compound & symmetry & case & theory & result \\
\hline
HfTiS4 & P-4m2 & - & PBEsol & volume 18.6 Å^3/atom \\
ordered Sn0.25Ge0.25Si0.5O2 & Cmm2 & -2% biaxial strain in the (001) plane & HSE06@PBE & calculated lowest direct bandgap 4.717 eV \\
GePt3Si3Ti & Pm & - & PBE & volume 16.0 Å^3/atom \\
HfMn6Ga6 & P6/mmm & - & PBEsol & calculated bandgap energy 0.00 eV \\